Simulation summary

Task: estimate the r2SCAN+rVV10 shifted to the HSE06 gap result for monoclinic ThAg2Na2Te4 (C2/m, monoclinic).
Answer: computed energy difference ΔE (absorption onset minus band gap) 0.75 eV, lowest photon energy with direct absorption coefficient α_dir ≥ 10 μm⁻¹ 2.62 eV, optical absorption coefficient for vertical transitions at a wavelength of 589 nm 4.4 per μm and limiting efficiency of a 0.5-micrometre-thick solar cell based on the direct absorption spectrum 14.2 %